Simulation summary

| Formula | Symmetry | System | Method | Result |
|---|---|---|---|---|
| HfZnF6 | Fm-3m | holes | r2SCAN + SOC | Seebeck coefficient α for a doping density of 1e+18/cm³ at 900 K 851 μV/K; Seebeck coefficient α for a doping density of 1e+19/cm³ at 900 K 652 μV/K; Seebeck coefficient α for a doping density of 1e+20/cm³ at 900 K 454 μV/K; Seebeck coefficient α for a doping density of 1e+21/cm³ at 900 K 255 μV/K |
| CuAlGeTe4 | I-4 | - | r2SCAN and r2SCAN+rVV10 | total (electronic + ionic) dielectric constant 13.8 |